With PBE, we obtain for TaNbO5 (space group Pmc21) a mixing enthalpy with respect to Pbam Ta2O5 and Pbam Nb2O5 of 1.447 meV/atom. With SevenNet-0+D3(BJ) (machine-learned potential), we obtain for ordered Ta0.5Nb1.5O5 (space group Pm) (remark: doubtful: it relaxed to a cell whose proportions differ from the given one's by over 8%) a mixing enthalpy with respect to Pbam Ta2O5 and Pbam Nb2O5 of 0.787 meV/atom.